Computed values

| Crystal | System | Theory | Remark | Result |
|---|---|---|---|---|
| the reaction COOH* → CO* + OH* on Si-terminated PtSi(011) (axes b < a < c) | - | RPBE//rev-vdW-DF2 | not checked against measurements | energy of reaction with all species adsorbed separately -0.76 eV |
| the reaction Ni(EtCp)* → Ni(cyclo[C(CHCH3)CHCHCHCH])* + H* on Ni-terminated δ-Ni2Si(100) (axes b < a < c) | - | RPBE//rev-vdW-DF2 | this method puts whole depositions too far uphill | energy of reaction with all species adsorbed separately -0.14 eV |
| CH3C* + O* -> CH2C* + OH* on Ir (111) | - | optB88-vdW//rev-vdW-DF2 | not checked against measurements | energy of reaction with all species adsorbed separately 0.51 eV |
| CH3CHCHC(CH3)O* → CH3CCHC(CH3)O* + H* on the Al-terminated θ-CuAl2(001) surface | - | r2SCAN+rVV10//rev-vdW-DF2 | not checked against measurements | energy of reaction with all species adsorbed separately 0.45 eV |
| splitting of chemisorbed Rh(CO) into a rhodium adatom and adsorbed CO on Rh(211) | - | optB88-vdW//rev-vdW-DF2 | this method puts whole depositions too far uphill | energy of reaction with all species adsorbed separately -0.07 eV |
| reaction RhCl* + H* → Rh* + HCl* on Si-terminated MnP-type RhSi(011) (axes b < a < c) | - | RPBE//rev-vdW-DF2 | this method puts whole depositions too far uphill | energy of reaction with all species adsorbed separately 1.21 eV |
| pristine (100) surface of TiN | reaction [C2H6N]* + Mo(PhEt)2 → [C2H6N]Mo(PhEt)* + PhEt (Mo(PhEt)2 = bis(ethylbenzene)molybdenum) at a full inhibitor layer of bis(dimethylamino)dimethylsilane (bound by SiMe2(NMe2)2 → SiC4H12N* + C2H6N*; 1.1 per nm²), 1.78 nm² of surface per supercell | rev-vdW-DF2//r2SCAN+rVV10 | not checked against measurements; a structure isn't fully relaxed | energy of the separated products relative to the separated reactants -0.36 eV |
| amorphous Ta2O5 with 4.7 OH per nm² | reaction O-H* + Mo(NtBu)2(NMe2)2 → O-Mo(NtBu)2(NMe2)* + HNMe2 (Mo(NtBu)2(NMe2)2 = bis(tert-butylimido)bis(dimethylamido)molybdenum), 1.27 nm² cell | rev-vdW-DF2//r2SCAN+rVV10 | not checked against measurements; one patch of a glass that a learned potential made; the slab has a lower form | ΔE_rxn (separated reactants → adsorbed products) -2.03 eV; energy of the separated products relative to the separated reactants -1.17 eV; by-product desorption energy 0.86 eV |